Computed values

r2SCAN+D3(BJ) run on SnO (stannous oxide) (Pmn2_1), atomically thin sheet, 2 layers finished: mean distance to the closest neighbouring atom = 2.121 Å, thickness d from the bottommost to the topmost atom = 8.464 Å, mean layer spacing = 5.817 Å
DFT-PBEsol run on Cu2Sb-type MnAlGe (P4/nmm), (100) surface, 3.8 Å film finished: mean distance to the closest neighbouring atom = 2.492 Å, film thickness measured between the outermost atomic centers = 2.651 Å, minimum atomic pair distance r_min = 2.486 Å
DFT-PBEsol run on wurtzite cadmium(II) sulfide (11-20) surface (P6_3mc), 8.3 Å film finished: mean distance to the closest neighbouring atom = 2.470 Å, film thickness measured between the outermost atomic centers = 6.528 Å, minimum atomic pair distance r_min = 2.444 Å
DFT-r2SCAN run on anatase hafnium dioxide (100) surface, 8.0 Å film finished: mean distance to the closest neighbouring atom = 1.981 Å, film thickness measured between the outermost atomic centers = 6.210 Å, minimum atomic pair distance r_min = 1.925 Å
DFT-PBE run on YScN2 (P4/mmm), (110) surface, 11.8 Å film finished: mean distance to the closest neighbouring atom = 2.279 Å, film thickness measured between the outermost atomic centers = 9.544 Å, minimum atomic pair distance r_min = 2.159 Å
r2SCAN+D3(BJ) run on beta-PbO (Pbcm), sheet, 3 layers finished: mean distance to the closest neighbouring atom = 2.230 Å, thickness d from the bottommost to the topmost atom = 14.66 Å, mean layer spacing = 5.969 Å
DFT-PBE run on GeSiO4 (C2221), (110) surface, 10.2 Å film finished: mean distance to the closest neighbouring atom = 1.678 Å, film thickness measured between the outermost atomic centers = 6.937 Å, minimum atomic pair distance r_min = 1.641 Å
DFT-PBE run on Au3CuSn4 (100) surface (C2/m), 16.5 Å film finished: mean distance to the closest neighbouring atom = 2.720 Å, film thickness measured between the outermost atomic centers = 15.94 Å, minimum atomic pair distance r_min = 2.578 Å
PBE+D3(BJ) run on Al2TeSe (R3m), atomically thin sheet, 4 layers finished: mean distance to the closest neighbouring atom = 2.549 Å, thickness d from the bottommost to the topmost atom = 30.00 Å, mean layer spacing = 8.327 Å
DFT-PBE run on FeAlF5 (100) surface (Immm), 7.2 Å film finished: mean distance to the closest neighbouring atom = 1.820 Å, film thickness measured between the outermost atomic centers = 5.784 Å, minimum atomic pair distance r_min = 1.722 Å
DFT-PBEsol run on AuAlO2 (11-20) surface (R-3m), 5.8 Å film finished: mean distance to the closest neighbouring atom = 1.874 Å, film thickness measured between the outermost atomic centers = 4.468 Å, minimum atomic pair distance r_min = 1.779 Å
DFT-PBE run on Nb4CN2 (100) surface (I4/mmm), 11.1 Å film finished: mean distance to the closest neighbouring atom = 2.133 Å, film thickness measured between the outermost atomic centers = 9.215 Å, minimum atomic pair distance r_min = 2.069 Å
DFT-PBE run on CdSnO3 (C2/m), (001) surface, 21.6 Å film finished: mean distance to the closest neighbouring atom = 2.083 Å, film thickness measured between the outermost atomic centers = 20.78 Å, minimum atomic pair distance r_min = 2.023 Å
DFT-PBEsol run on CoNiSi4 (C2/m), (001) surface, 19.3 Å film finished: mean distance to the closest neighbouring atom = 2.286 Å, film thickness measured between the outermost atomic centers = 18.33 Å, minimum atomic pair distance r_min = 2.246 Å
DFT (LDA) run on Hg2AsI (11-20) surface (R3m), 8.9 Å film finished: mean distance to the closest neighbouring atom = 2.567 Å, film thickness measured between the outermost atomic centers = 7.348 Å, minimum atomic pair distance r_min = 2.460 Å
DFT (LDA) run on B2 IrAl (110) surface (Pm-3m), 6.3 Å film finished: mean distance to the closest neighbouring atom = 2.543 Å, film thickness measured between the outermost atomic centers = 4.391 Å, minimum atomic pair distance r_min = 2.502 Å